Simulation summary

compound; symmetry; method; remark; E_f [eV atom⁻¹]
La3SnO; #44; hybrid DFT (HSE06); doubtful: it includes the strain energy of another functional's geometry; -1.53
YScAsTe; #160; DFT (r2SCAN); -; -1.62